Task: estimate the HSE result for Ga2Sc2InYN6 in Cm, monoclinic.
Answer: calculated direct gap Eg,dir 2.816 eV, directionally averaged hole effective mass (harmonic mean) 1.376 m0, arithmetic mean of the Voigt and Reuss shear moduli 81.17 GPa, Young's modulus E in the Hill approximation 204.4 GPa, νH 0.259 and polycrystalline longitudinal sound velocity 6.567 km s⁻¹

Task: estimate the optB88-vdW result for Ba4MgTe5 in R-3m (remark: doubtful: it includes the strain energy of another functional's geometry).
Answer: ΔEf -1.6 eV per atom

Task: estimate the r²SCAN result for Zr2Lu3YP6 in Amm2, orthorhombic (+1.5% biaxial strain in (010), no Poisson relaxation).
Answer: ⟨dNN⟩ 2.717 Å, shortest Lu–neighbor distance in the first coordination shell 2.729 Å and longest Lu–neighbour distance in the first coordination sphere 2.822 Å

Task: estimate the GGA-PBEsol result for PtZrHfN in P-6m2, hexagonal.
Answer: elastic constant C33 343.8 GPa, elastic constant C44 84.53 GPa, νH 0.366, polycrystalline longitudinal sound velocity 4.654 km s⁻¹, polycrystalline transverse sound velocity 2.139 km s⁻¹ and ΘD (elastic) 289.9 K